Calculated properties

[r2SCAN+rVV10] Ga₃AsS₃ [R3m], temperature: 300: c-axis lattice thermal conductivity at 300 K from the Boltzmann transport equation with r2SCAN = 15.12 W/(m·K)
[r²SCAN] Ge₃SiO₈ [Immm], temperature: 300: c-axis lattice thermal conductivity at 300 K from the Boltzmann transport equation with r2SCAN = 43.86 W/(m·K)